Simulation summary

When CrMo3Ru2 (R-3m) (+2.4% isotropic strain within the (11-20) plane) is calculated with DFT (r2SCAN), the density of states within about 0.2 eV of the Fermi level is 0.663 states/eV per atom, the energy relative to the unstrained cell is 23.01 meV/atom and the mean in-plane stress, positive in tension is 10.09 GPa.

When TaCuSn (P63/mmc) is calculated with HISS, the density of states within about 0.2 eV of the Fermi level is 0.558 states/eV per atom.

When BaAuIn3 (I4mm) is calculated with DFT (r2SCAN), the density of states within about 0.2 eV of the Fermi level is 0.377 states/eV per atom.

When CuInTe2 (copper indium telluride) (R3m) is calculated with r2SCAN+D3(BJ), the density of states within about 0.2 eV of the Fermi level is 0.087 states/eV per atom and the energy relative to the I-42d structure is 50.70 meV/atom.

When ordered CdSn0.5Ge0.5As2 (I-42m) is calculated with BEEF-vdW, the density of states within about 0.2 eV of the Fermi level is 0.149 states/eV per atom.

When RuCoNiAl3 (P4mm) (-2% isotropic strain within the (110) plane) is calculated with DFT-PBEsol, the density of states within about 0.2 eV of the Fermi level is 0.393 states/eV per atom, the energy relative to the unstrained cell is 13.38 meV/atom and the mean in-plane stress, positive in tension is -9.245 GPa.

When BaSrNb2O6 (Fm-3m) (at 2.5 GPa) is calculated with TM, the density of states within about 0.2 eV of the Fermi level is 0.245 states/eV per atom.

When Zr4AlAsN2 (P-6m2) is calculated with SCAN, the density of states within about 0.2 eV of the Fermi level is 0.324 states/eV per atom.

When ZnAsTe (Pmn21) is calculated with DFT (LDA), the density of states within about 0.2 eV of the Fermi level is 0.390 states/eV per atom.

We ran r2SCAN+SOC on RhAl2 (Cmcm) and found that its density of states within about 0.2 eV of the Fermi level is 0.258 states/eV per atom.

We ran DFT-PBEsol on Ta5Pd2 (I4/mmm) (+1.6% isotropic strain within the (001) plane) and found that its density of states within about 0.2 eV of the Fermi level is 0.860 states/eV per atom, its energy relative to the unstrained cell is 7.797 meV/atom and its mean in-plane stress, positive in tension is 4.200 GPa.

When RhCuTe4 (P2/m) (+0.8% uniaxial strain parallel to [100]) is calculated with DFT (r2SCAN), the density of states within about 0.2 eV of the Fermi level is 0.292 states/eV per atom, the energy relative to the unstrained cell is 0.216 meV/atom and the uniaxial stress, positive in tension is 0.391 GPa.

We ran DFT-PBEsol on IrB (iridium monoboride) (P-6m2) and found that its density of states within about 0.2 eV of the Fermi level is 0.402 states/eV per atom, its mean Fermi velocity is 4.441 10⁵ m/s, its Drude plasma energy (mean over directions) is 5.169 eV, its Drude plasma energy (in the basal plane) is 5.706 eV, its Drude plasma energy (along c) is 3.877 eV and its resistivity times mean free path, ρλ (mean over directions) is 10.65 10⁻¹⁶ Ω m².

When L12 HfPt3 (Pm-3m) is calculated with vdW-DF2, the density of states within about 0.2 eV of the Fermi level is 0.188 states/eV per atom and the mean Fermi velocity is 3.032 10⁵ m/s.

When Ba2Ir2Zn (R-3m) is calculated with DFT (r2SCAN), the density of states within about 0.2 eV of the Fermi level is 0.631 states/eV per atom.

When V4N2AsSb (P-6m2) (in the Ti4N2AsSb lattice) is calculated with LAK, the density of states within about 0.2 eV of the Fermi level is 0.981 states/eV per atom.